Computed values

Formula, Space group, System, Theory, Remark, Result
"nitrogen-on-oxygen substitutional defect in InGaZnO4 (amorphous, 270 K/ps cooling)", -, "mean over 4 sites with 2 In + 1 Ga around the defect's anion, Fermi level at the conduction band minimum, against ½N2 and ½O2", HSE06, "a learned potential made the glass; not checked against measurements, and a related check on crystals missed; a single hole may be bound too weakly", defect formation energy E^f[X^q] for q = 0 4.67 eV
"SiMe3(OMe) adsorbed on amorphous Si2N2O with 1.7 NH2, 3.4 OH and 3.4 NH per nm²", -, "coverage 0.85 per nm², intact", rev-vdW-DF2//r2SCAN+rVV10, "not checked against measurements; one small patch, and a learned potential made the glass; the surface is metastable, as it has a lower form", "energy of adsorption, negative when adsorption is favorable -0.73 eV"
monoclinic O2Zr, P2_1/c, "Ti_Zr center, charge +2, spin 1, about C1 symmetry, nucleus: Ti with 7 O at 1.89 to 2.17 Å, part of the defect, 2.11 Å from the atom with the most spin", DD-PBE0 on HSE06 geometries, "transition-metal guests' couplings missed their lab check; a lower, rearranged state exists; much of the isotropic part may be the PAW potential's error; the orbital term is left out, and may be large", ⁴⁷Ti isotropic hyperfine coupling constant 3.14 MHz
one Re atom on free-standing monolayer 1H-MoS2 with two neighbouring S vacancies in the upper face, -, -, rev-vdW-DF2 on r2SCAN+rVV10 geometries, the same calculation in r2SCAN+rVV10 missed its lab check; a second code binds it more weakly; a lower state that displaces an atom of the sheet isn't counted, "E_bind at the most favourable binding site, free-atom reference, positive when bound 5.21 eV"
"amorphous Si3N4, surface groups: 4.3 NH2/nm² + 4.3 NH/nm²", -, "RuO4 adsorbed on a full inhibitor layer of 2,2,6,6-tetramethyl-3,5-heptanedione (enol) (bound by Hthd + NH2* → C11H19O2* + NH3; 1.7 per nm²), less one molecule per cell,, 1.16 nm² cell", r2SCAN+rVV10, one patch of a glass that a learned potential made; the reference layer relaxed to a lower form; the slab has a lower form, d_min(O_molecule–Si_surface) 3.13 Å; z-position of the precursor Ru relative to the top heavy atom of the undisturbed layer -2.9 Å; sum of the Bader net atomic charges over the adsorbed molecule -0.28 e
gas-phase reaction AlMe2(NHMe) → AlHMe2 + HN=CH2, -, -, ωB97M(2)//PBE0-D3(BJ), not checked against measurements, ΔH(298 K) of reaction 202.6 kJ/mol
"AlEt3 adsorbed on TiN(111), with a full layer of O in the places of the next N", -, "coverage 1.08 per nm², intact", r2SCAN+rVV10, an idealized termination; a bond of the surface opens, "shortest interfacial C-Ti bond, adsorbate C to substrate Ti 2.15 Å; shortest interfacial H-Ti bond, adsorbate H to substrate Ti 2.13 Å; shortest interfacial Al-O bond, adsorbate Al to substrate O 1.89 Å; maximum adsorption-induced Al–C bond length change 0.350 Å; maximum adsorption-induced C–H bond length change 0.019 Å"
La_Si in the Ru(0001)/a-SiO2/Ru(0001) stack with 1.1 excess O per nm², -, "2.8 Å from the electrode's outer plane at interface 1, at a site bonded to 4 O, 10.5×10¹³ per cm²", PBEsol, one site in one model; includes another atom's leaving its site, "number of electrons donated to the metal gate by the defect, Bader partitioning -0.27; net Bader charge of the La atom 2.04 e"